Y$_{2}$InSn$_{3}$ [#38] | r²SCAN | shear modulus μ: 37 GPa | tensile modulus: 93 GPa